the reaction CH3CH2I* → CH2CH2I* + H* on Ru(0001) precovered with 9.8 CO per nm², 1.02 nm² cell
functional: r2SCAN+rVV10//rev-vdW-DF2
remark: the same calculation in rev-vdW-DF2 missed its lab check on clean surfaces' barriers; an adsorbed state may be short-lived; only an estimate, as no saddle converged; further bonds break past the saddle
activation energy of the reverse reaction from the separately adsorbed products: 0.42 eV

adsorbed SiH₂I₂ → adsorbed SiH₂I + adsorbed I on Co/Si-terminated CoSi(100) bearing 2.6 acac ligands per nm², 1.56 nm² cell, acac: acetylacetonate
functional: r2SCAN+rVV10//rev-vdW-DF2
remark: the same calculation in rev-vdW-DF2 missed its lab check on clean surfaces' barriers; the layer rearranges into a higher form than its reference, and a lower one may exist; the slab's lower magnetic state isn't used
activation energy of the reverse reaction from the separately adsorbed products: 0.30 eV

elementary step H₂O* + I* ⟶ HI* + OH* on I-precovered Mo(321) at 6.3 I per nm², lateral cell area: 1.11 nm²
functional: RPBE//rev-vdW-DF2
remark: an adsorbed state may be short-lived
activation energy of the reverse reaction from the separately adsorbed products: 0.81 eV

surface reaction NiCl₂(ads) → NiCl(ads) + Cl(ads) on NiSi(111) (Ni/Si termination, Ni precoverage 7.8 nm⁻²), lateral cell area: 1.16 nm²
functional: rev-vdW-DF2
remark: this method missed its lab check on clean surfaces' barriers; the barrier may be too high, as the path starts above the reactants' lowest state; the saddle has no imaginary mode on a rigid slab
activation energy of the reverse reaction from the separately adsorbed products: 0.49 eV
transition-state energy relative to the gas-phase reactant: -4.21 eV